Calculated properties

r2SCAN, for the best-conducting or the mean polarisation predicts that TaNb [Pm-3m] (remark: above a zero of ε1 at 2.08 eV that is too damped to count) has an energy ħω_pl of the lowest plasma resonance (highest-conductivity or mean polarisation) of 11.30 eV. r2SCAN, for the best-conducting or the mean polarisation gives Na4Li8Sn3Sb [P63mc, no. 186] (remark: above a zero of ε1 at 1.02 eV that is too damped to count) an energy ħω_pl of the lowest plasma resonance (highest-conductivity or mean polarisation) of 11.10 eV. r2SCAN, for the best-conducting or the mean polarisation predicts that Y2ZrN3 [C2/m, no. 12] has an energy ħω_pl of the lowest plasma resonance (highest-conductivity or mean polarisation) of 2.01 eV. r2SCAN, for the best-conducting or the mean polarisation predicts that Na6CaLaTe2 [P4/nmm] has an energy ħω_pl of the lowest plasma resonance (highest-conductivity or mean polarisation) of 2.82 eV. r2SCAN, for the best-conducting or the mean polarisation predicts that Li2Ca5Sc4O10 [R-3m, no. 166] has an energy ħω_pl of the lowest plasma resonance (highest-conductivity or mean polarisation) of 2.09 eV. r2SCAN, for the best-conducting or the mean polarisation predicts that Si3As2Se8 [Pccm, no. 49] has an energy ħω_pl of the lowest plasma resonance (highest-conductivity or mean polarisation) of 2.37 eV. r2SCAN, for the best-conducting or the mean polarisation gives Mg3NbN3F [R3m, no. 160] (remark: above a zero of ε1 at 1.51 eV that is too damped to count) an energy ħω_pl of the lowest plasma resonance (highest-conductivity or mean polarisation) of 10.00 eV. r2SCAN, for the best-conducting or the mean polarisation predicts that CaNi8F24 [Pm-3, no. 200] (wavelength: 555, thickness: 200) has an energy ħω_pl of the lowest plasma resonance (highest-conductivity or mean polarisation) of 2.06 eV.